Calculated properties

| Compound | Symmetry | Method | Result |
|---|---|---|---|
| Sr2YSbO6 | P21/c | r²SCAN | proportion of the phonon thermal conductivity due to interband tunnelling at 300 K in r2SCAN 12 %; ratio of largest to smallest principal lattice thermal conductivity at 300 K from the phonon Boltzmann equation at the r²SCAN level 1.11; minimum principal component of κ_ph(300 K) from the BTE at the r²SCAN level 3.26 W/m·K; mode-averaged phonon linewidth normalized by frequency at 300 K with the r2SCAN meta-GGA 2.5 %; maximum directional lattice thermal conductivity at 300 K from the Boltzmann transport equation with r2SCAN 3.60 W/m·K; Λ_50 at 300 K (phonon BTE, r2SCAN) 31.9 nm |
| CaCs2SiO4 | Pmn21 | r²SCAN | ρ 4.32 g/cm3; signed distance to the hull of all other phases (positive above) -4 meV per atom; cohesion energy 5.12 eV atom⁻¹ |